Computed values

compound, space group, system, method, result
Mg3ZnSn2, #72, 119Sn Mössbauer effect, DFT (r2SCAN), Sn Mössbauer shift δ (w.r.t. CaSnO3 or SnO2) 1.98 mm/s; Sn quadrupole splitting 0.64 mm/s; principal component of the electric field gradient at the tin site -7.34 ×10²¹ V/m²; EFG asymmetry parameter η at the Sn site 0.52
LiSnO(AsO4), #15, 119Sn Mössbauer effect, DFT (r2SCAN), Sn Mössbauer shift δ (w.r.t. CaSnO3 or SnO2) 0.00 mm/s; Sn quadrupole splitting 1.77 mm/s; principal component of the electric field gradient at the tin site -21.0 ×10²¹ V/m²; EFG asymmetry parameter η at the Sn site 0.30
TbSnGe, Cmcm, 119Sn Mössbauer spectrum, DFT (r2SCAN), Sn Mössbauer shift δ (w.r.t. CaSnO3 or SnO2) 2.08 mm/s; Sn quadrupole splitting 1.51 mm/s; principal component of the electric field gradient at the tin site -18.1 ×10²¹ V/m²; EFG asymmetry parameter η at the Sn site 0.16
Rh6Zn5Sn, Cmmm, 119Sn Mössbauer spectrum, DFT (r2SCAN), Sn Mössbauer shift δ (w.r.t. CaSnO3 or SnO2) 1.27 mm/s; Sn quadrupole splitting 0.05 mm/s; principal component of the electric field gradient at the tin site -0.62 ×10²¹ V/m²; EFG asymmetry parameter η at the Sn site 0.59
Sc4SnCBi, #63, 119Sn Mössbauer effect, DFT (r2SCAN), Sn Mössbauer shift δ (w.r.t. CaSnO3 or SnO2) 1.75 mm/s; Sn quadrupole splitting 0.38 mm/s; principal component of the electric field gradient at the tin site -4.56 ×10²¹ V/m²; EFG asymmetry parameter η at the Sn site 0.02
C8H24MnN2Se10Sn4, #82, 119Sn Mössbauer effect, r2SCAN+rVV10, Sn Mössbauer shift δ (w.r.t. CaSnO3 or SnO2) 1.55 mm/s; Sn quadrupole splitting 0.61 mm/s; principal component of the electric field gradient at the tin site -7.23 ×10²¹ V/m²; EFG asymmetry parameter η at the Sn site 0.31
Ag4Au3Sn2, #12, 119Sn Mössbauer effect, DFT (r2SCAN), Sn Mössbauer shift δ (w.r.t. CaSnO3 or SnO2) 2.19 mm/s; Sn quadrupole splitting -0.08 mm/s; principal component of the electric field gradient at the tin site 0.96 ×10²¹ V/m²; EFG asymmetry parameter η at the Sn site 0.33
Sc8Sn2Te, #12, 119Sn Mössbauer effect, DFT (r2SCAN), Sn Mössbauer shift δ (w.r.t. CaSnO3 or SnO2) 1.76 mm/s; Sn quadrupole splitting 0.56 mm/s; principal component of the electric field gradient at the tin site -6.33 ×10²¹ V/m²; EFG asymmetry parameter η at the Sn site 0.61
MnSnO4, #109, 119Sn Mössbauer effect, DFT (r2SCAN), Sn Mössbauer shift δ (w.r.t. CaSnO3 or SnO2) 0.08 mm/s; Sn quadrupole splitting -0.70 mm/s; principal component of the electric field gradient at the tin site 8.48 ×10²¹ V/m²; EFG asymmetry parameter η at the Sn site 0.13
Pt2SnTe3, #164, 119Sn Mössbauer effect, r2SCAN+rVV10, Sn Mössbauer shift δ (w.r.t. CaSnO3 or SnO2) 2.69 mm/s
Ba5Sn2Bi, #140, 119Sn Mössbauer effect, DFT (r2SCAN), Sn Mössbauer shift δ (w.r.t. CaSnO3 or SnO2) 1.94 mm/s; Sn quadrupole splitting -1.71 mm/s; principal component of the electric field gradient at the tin site 20.6 ×10²¹ V/m²; EFG asymmetry parameter η at the Sn site 0.17
AgCuHgSnSe4, #82, 119Sn Mössbauer effect, r2SCAN+rVV10, Sn Mössbauer shift δ (w.r.t. CaSnO3 or SnO2) 1.84 mm/s; Sn quadrupole splitting -0.15 mm/s; principal component of the electric field gradient at the tin site 1.80 ×10²¹ V/m²; EFG asymmetry parameter η at the Sn site 0.00
Ti4Sn2BN, P-3m1, 119Sn Mössbauer spectrum, DFT (r2SCAN), Sn Mössbauer shift δ (w.r.t. CaSnO3 or SnO2) 2.07 mm/s; Sn quadrupole splitting 2.47 mm/s; principal component of the electric field gradient at the tin site -29.8 ×10²¹ V/m²; EFG asymmetry parameter η at the Sn site 0.00
CrSnO(BO3), Pnma, 119Sn Mössbauer spectrum, DFT (r2SCAN), Sn Mössbauer shift δ (w.r.t. CaSnO3 or SnO2) 3.04 mm/s; Sn quadrupole splitting 1.54 mm/s; principal component of the electric field gradient at the tin site -18.2 ×10²¹ V/m²; EFG asymmetry parameter η at the Sn site 0.32
Y8Sn3Te4S, #166, 119Sn Mössbauer effect, r2SCAN+rVV10, Sn Mössbauer shift δ (w.r.t. CaSnO3 or SnO2) 1.87 mm/s; Sn quadrupole splitting -0.08 mm/s; principal component of the electric field gradient at the tin site 0.88 ×10²¹ V/m²; EFG asymmetry parameter η at the Sn site 0.66
Mg2AgSn, #123, 119Sn Mössbauer effect, DFT (r2SCAN), Sn Mössbauer shift δ (w.r.t. CaSnO3 or SnO2) 2.10 mm/s; Sn quadrupole splitting 0.80 mm/s; principal component of the electric field gradient at the tin site -9.67 ×10²¹ V/m²; EFG asymmetry parameter η at the Sn site 0.00